1. La2MgAu4Ga3 (P-4m2): DFT-r2SCAN bulk modulus 91 GPa
2. BaPdPtAl2 (P4/nmm): DFT-r2SCAN ε′(633 nm) -9.5, imaginary part of the dielectric function at 633 nm 13
3. Ce2MnO2S2 (C2/m): DFT-r2SCAN energy offset ΔE to the next same-spin valence band 0.03 eV
4. Na2CuF4 (P2_1/c): r²SCAN shifted to the HSE06 gap long-wavelength refractive index 1.40, high-frequency dielectric constant ε_∞ 1.97, refractive index at a wavelength of 589 nm 1.41, long-wavelength Δn 0.047, birefringence value (Δn) at λ = 589 nm 0.051, Abbe number V_d 74
5. Rb2ZrAs2S6 (P-3): r²SCAN with spin–orbit coupling magnitude of the valence-band spin splitting 0.00 meV, spin-splitting coefficient α_VB 0.00 eV Å, CB spin splitting 0.00 meV, k-linear conduction-band spin-splitting coefficient 0.00 eV Å
6. LiTaCl6 (P-31m): r²SCAN+rVV10 electron effective mass m* 3.30 m₀
7. NaTcMnAs2 (I-4m2): DFT-r2SCAN net magnetization 0.66 μ_B/atom
8. Na3PuBr7 (Cm): r²SCAN+rVV10 valence-band effective DOS at 300 K 2.5e+20 cm⁻³, energy offset ΔE to the next same-spin valence band 0.32 eV, splitting between the highest spin-up and highest spin-down valence states 0.08 eV
9. Mg2Ga6Al (Amm2): DFT-r2SCAN EFG V_zz (Mg) 0.14 ×10²¹ V/m², Mg quadrupolar asymmetry parameter η_Q 0.15, magnitude of C_Q(Mg) 0.668 MHz, Mg NQR frequency ν_NQR (highest line) 0.199 MHz, EFG V_zz (Al) -0.58 ×10²¹ V/m², Al quadrupolar asymmetry parameter η_Q 0.31
10. YNb3(PO4)6 (R3): DFT-r2SCAN shear modulus of elasticity 37.8 GPa, elastic modulus (E) 92.8 GPa, transverse contraction ratio 0.23, density ρ 3.13 g/cc, bulk modulus of elasticity 53.9 GPa, universal elastic anisotropy (A_U) 1.3
11. PdRh3Te8 (C2/m): r²SCAN+rVV10 elastic stiffness constant C11 66.2 GPa, elastic stiffness constant C12 35.5 GPa, elastic stiffness constant C13 36.6 GPa, elastic stiffness constant C22 117 GPa, elastic stiffness constant C23 57.7 GPa, elastic stiffness constant C33 123 GPa
12. SrCoSbO5 (C2/c): r²SCAN+U shifted to the HSE06 gap refractive index at 589 nm at 20° to the c axis 1.95, RI at 589 nm (vibration direction 42° from a) 2.03, index of refraction along b at a wavelength of 589 nm 2.08